Computed values

When a free-standing (-111) film of 5 cation layers cut from monoclinic (P21/c) HfO2 (with 3 NH3 taken up on each face per 44 Å² cell) is calculated with r²SCAN+rVV10 (remark: not checked against measurements), the σ_surf along the 6.69 Å cell vector (tension-positive convention) is 0.73 N/m, the surface stress perpendicular to the 6.69 Å cell edge (tensile positive) is 0.38 N/m and the shear surface stress abs(f12) (axis 1 along the 6.69 Å lattice vector) is 0.21 N/m.